Simulation summary

* Fr2AsBr5 in I4mm: HSE06 theoretical band gap 3.36 eV
* Na2YReN4 in I212121: HSE06 theoretical band gap 2.54 eV